Crystal	Space group	System	Method	Remark	Slope of the migration barrier with tensile biaxial strain in the (001) plane [meV/%]	Slope of the migration barrier with tensile strain under uniaxial stress along [100] (minimum over orientations) [meV/%]	Slope of the migration barrier with tensile strain under uniaxial stress along [100] (maximum over orientations) [meV/%]
4H-SiC	P63mc	Cr migration by the interstitial mechanism, path: the lowest for long-range travel within one plane, charge 0	HSE06 hybrid DFT	a change of spin could lower the barrier; the supercell may bias an open shell's anisotropy; a doubtful electronic state; not checked against measurements	9	-26	53